{"formula": "H-terminated Si0.5Ge0.5(100)-(2×1) (one H per dimer atom)", "case": "reaction Ge-H* + SiHCl3 → Ge-SiHCl2* + HCl, supercell area of 1.22 nm²", "xc": "r²SCAN+rVV10", "remark": "one random arrangement of the alloy; other bonds change too", "final-state (FS) bond length of the new Si–Ge bond [Å]": 2.37}